Calculated properties

When Rh₆FeCe in P4/mmm, #123 is calculated with r²SCAN, the maximum local moment m_max is 3.43 Bohr magnetons, the saturation magnetisation μ_0M_s is 0.00 T, the magnitude of the spin polarization at the Fermi level is 0.0 % and the energy of the lowest non-ferromagnetic order relative to the ferromagnetic state is -41 meV per magnetic atom.